DFT results

- amorphous InGaZnO$_4$ quenched at 270 K/ps, O atom (bonded to 1 In and 2 Ga; 2.90 Å from the defect) at interstitial H (charge -1; as H on metal; nearest metals Ga at 1.6 Å, Zn at 2.3 Å, Zn at 2.5 Å, In at 3.1 Å and Ga at 3.1 Å): r2SCAN meta-GGA (remark: such values missed their lab check; a learned potential made the glass; usually not the lowest form at this charge) quadrupole coupling C_Q of ¹⁷O 4.58 MHz, field-gradient asymmetry η 0.25
- amorphous In-Ga-Zn oxide (In:Ga:Zn = 2:1:1), O atom (bonded to 3 In and 1 Zn at 1.94 to 2.19 Å), defect-free, quenched sample 2: LAK on r2SCAN geometries (remark: such values missed their lab check; a learned potential made the glass) quadrupole coupling C_Q of ¹⁷O -1.61 MHz
- amorphous phase of In-Ga-Zn-O with 4:1:1 cation stoichiometry, O atom (bonded to 2 In and 1 Ga; 3.10 Å from the defect) at interstitial H (charge +1; as a hydroxyl; nearest metals In at 2.6 Å, Zn at 2.6 Å, In at 2.7 Å, In at 2.8 Å and Ga at 3.2 Å): r2SCAN meta-GGA (remark: such values missed their lab check; a learned potential made the glass) quadrupole coupling C_Q of ¹⁷O 4.79 MHz, field-gradient asymmetry η 0.39
- amorphous In-Zn oxide (In:Zn = 1:3), O atom (bonded to 1 In and 4 Zn; to 1 In and 3 Zn without the defect; 3.08 Å from the defect) at an O vacancy holding one H (charge +1; as H on metal; the missing O was bonded to 2 In and 2 Zn; nearest metals In at 2.1 Å, Zn at 2.2 Å, In at 2.5 Å, Zn at 2.7 Å and Zn at 2.7 Å): HSE06 on r2SCAN geometries (remark: such values missed their lab check; a learned potential made the glass) quadrupole coupling C_Q of ¹⁷O -2.70 MHz
- amorphous In-Ga mixed oxide with a molar In-to-Ga ratio of 2:1, O atom (bonded to 2 In and 1 Ga; 2.75 Å from the defect) at an O vacancy holding one H (charge -1; as H on metal; the missing O was bonded to 2 In and 1 Ga; nearest metals In at 1.8 Å, In at 2.2 Å, Ga at 2.9 Å, Ga at 3.2 Å and Ga at 3.2 Å): LAK on r2SCAN geometries (remark: such values missed their lab check; a learned potential made the glass; it may ionize in a larger cell; metals trap two of the electrons, and in HSE06 such forms are almost never as stable as charge +1) quadrupole coupling C_Q of ¹⁷O 3.82 MHz
- amorphous phase of In-Ga-Zn-O with 5:1:3 cation stoichiometry, O atom (bonded to 4 In at 2.08 to 2.31 Å) (the lower in coupling of 2 such), defect-free, quenched sample 3: HSE06 on r2SCAN geometries (remark: such values missed their lab check; a learned potential made the glass; the sign means little, as η is near 1) quadrupole coupling C_Q of ¹⁷O -2.62 MHz
- amorphous phase of In-Ga-Zn-O with 5:1:6 cation stoichiometry, O atom (bonded to 4 Zn; 2.75 Å from the defect) at interstitial H (charge -1; as H on metal; nearest metals Zn at 1.7 Å, Zn at 1.8 Å, Zn at 2.7 Å, Zn at 3.1 Å and Zn at 3.2 Å): r2SCAN meta-GGA (remark: such values missed their lab check; a learned potential made the glass; usually not the lowest form at this charge) quadrupole coupling C_Q of ¹⁷O 1.26 MHz, field-gradient asymmetry η 0.31
- amorphous phase of In-Ga-Zn-O with 1:3:2 cation stoichiometry, O atom (bonded to 2 Ga and 2 Zn; 3.34 Å from the defect) at an O vacancy (charge +2; the missing O was bonded to 1 In, 1 Ga and 2 Zn; nearest metals In at 2.4 Å, Zn at 2.5 Å, Zn at 2.8 Å, Ga at 3.0 Å and Ga at 3.3 Å): r2SCAN meta-GGA (remark: such values missed their lab check; a learned potential made the glass) quadrupole coupling C_Q of ¹⁷O -3.44 MHz, field-gradient asymmetry η 0.85
- amorphous In-Ga-Zn oxide (In:Ga:Zn = 3:1:1), O atom (bonded to 2 In and 1 Ga at 1.83 to 2.18 Å), defect-free, quenched sample 2: HSE06 on r2SCAN geometries (remark: such values missed their lab check; a learned potential made the glass) quadrupole coupling C_Q of ¹⁷O 3.97 MHz